HSE06 run on intermetallic IrPdCuGa (F-43m), +2% biaxial strain in the (001) plane finished: lowest optical-branch frequency at the BZ center (negative for an imaginary mode) = 136.9 1/cm
r²SCAN run on ZrSi2-type HfGe2, -1.5% biaxial strain in the (010) plane finished: lowest optical-branch frequency at the BZ center (negative for an imaginary mode) = 79.83 1/cm
SevenNet-l3i5 (machine-learned potential) run on Mg6NPSb2 (Fm-3m) finished: lowest optical-branch frequency at the BZ center (negative for an imaginary mode) = -67.43 1/cm
PBEsol run on monoclinic MgWO4, -2% biaxial strain in the (001) plane finished: lowest optical-branch frequency at the BZ center (negative for an imaginary mode) = 99.20 1/cm
PET-MAD-S 1.6 (machine-learned potential) run on HfTi2Zn (P4/mmm) (remark: doubtful: it relaxed to a cell whose proportions differ from the given one's by over 8%) finished: lowest optical-branch frequency at the BZ center (negative for an imaginary mode) = 118.5 1/cm
r²SCAN run on Pb4Cd2Se3Te3 (Cm) finished: lowest optical-branch frequency at the BZ center (negative for an imaginary mode) = -26.49 1/cm
PBEsol run on Zn3CdSSe2Te (P1), +0.8% uniaxial strain along [001] finished: lowest optical-branch frequency at the BZ center (negative for an imaginary mode) = 56.66 1/cm
r²SCAN run on intermetallic HfTi3Mo2Pt2 (I4mm), -1.2% biaxial strain in the (110) plane finished: lowest optical-branch frequency at the BZ center (negative for an imaginary mode) = 66.07 1/cm